First-principles data

Calculations on AgAl₆ (R3̄m, rhombohedral) with r2SCAN meta-GGA (remark: metallic, and in good metals electrons carry most of the heat) yield a Pugh's ratio B/G of 2.32, a longitudinal speed of sound of 6.18 km s⁻¹, a transverse wave speed cT of 3.23 km s⁻¹, an average sound velocity of 3.62 km s⁻¹, a Debye temperature TD of 426 K and a minimum lattice thermal conductivity of 1.1 W/m·K.
With r2SCAN meta-GGA, we obtain for Heusler Rh2MnGe (Fm-3m) (remark: metallic, and in good metals electrons carry most of the heat) a Pugh's ratio B/G of 3.19, a longitudinal speed of sound of 5.42 km s⁻¹, a transverse wave speed cT of 2.55 km s⁻¹, an average sound velocity of 2.87 km s⁻¹, a Debye temperature TD of 357 K and a minimum lattice thermal conductivity of 1.0 W/m·K.
Calculations on Cd₆SnO₈ (Fm3̄m, cubic) with r2SCAN meta-GGA yield a Pugh's ratio B/G of 2.61, a longitudinal speed of sound of 5.17 km s⁻¹, a transverse wave speed cT of 2.60 km s⁻¹, an average sound velocity of 2.92 km s⁻¹, a Debye temperature TD of 363 K and a minimum lattice thermal conductivity of 1.0 W/m·K.
With r2SCAN meta-GGA, we obtain for YSc₂ZnC (P4/mmm, tetragonal) (remark: metallic, and in good metals electrons carry most of the heat) a Pugh's ratio B/G of 1.37, a longitudinal speed of sound of 6.45 km s⁻¹, a transverse wave speed cT of 3.92 km s⁻¹, an average sound velocity of 4.33 km s⁻¹, a Debye temperature TD of 476 K and a minimum lattice thermal conductivity of 1.1 W/m·K.